Formula, Space group, System, Method, Remark, Result
SrNiCuGa, "R3m, #160", -, DFT (PBEsol), -, volume per atom 19.5 Å^3/atom
Mg5PdAl, "P4/mmm, #123", on the lattice of Mg5PdIn, r²SCAN-L, -, electronic DOS in a window of about ±0.2 eV centered on the Fermi energy 0.340 states/eV per atom
MnPd7, Fm-3m, -, TPSS, not the ground state; doubtful, spin polarization around the Fermi energy -20.04 %
B2NAs, "P-4m2, #115", +1.6% uniaxial strain along [001], HSE06 hybrid DFT, -, lattice parameter a 2.962 Å; lattice parameter c 4.335 Å; D_calc 4.826 g/cm3; mean NN distance 1.777 Å; shortest N–neighbor distance in the first coordination shell 1.708 Å; longest N–X distance (X = first-shell neighbor) 1.708 Å
Ca2LaTaO6, "C2/m, #12", +1.12% shear strain between [100] and [010], r²SCAN+D3(BJ)+SOC, -, energy difference ΔE with respect to the unstrained lattice 0.093 meV/atom; stress in shear 0.188 GPa
Sn2Ta3SbO12, "P1, #1", -, HSE06 hybrid DFT, -, calculated energy band gap 2.86 eV
ordered Mg0.5Cd0.5Te0.5S0.5, "Pm, #6", -, B1WC, -, calculated energy band gap 2.00 eV
SrMn2Cl6, "P-31m, #162", -, DFT (PBEsol), -, volume per atom 24.9 Å^3/atom